First-principles data

According to r2SCAN, ThPtSn (F-43m) has a ΔE_f of -1.2 eV atom⁻¹.